Compound  Space group  Functional  Remark  Calculated energy gap [eV]
MoP2S2  P3m1  rev-vdW-DF2  -  0.63
CaHfO2  R3m  HSEsol  -  0.77
monoclinic CuO  C2/c  HSE06  -  2.61
Cd3InAsSe2S  Pmm2  DD-r2SCANH with spin-orbit coupling  -  1.30
BiAsO3  P21/m  G0W0 with spin-orbit coupling  -  3.24
Cs2Se2S  Pmc21  r2SCAN  -  1.20
ZnBe3Te4  P-43m  HSE06  -  2.64
TiGeO4  I-4  HSE06  -  6.18
Na2SrTa2Nb2O8  Amm2  HSE06  -  1.98
mullite-type SmMn2O5  -  r2SCAN+U  4f levels left out  1.80
Zr3Te2  I4/mmm  r2SCAN+D4  -  0.00
SiSe  Cmc21  HSE06  -  0.95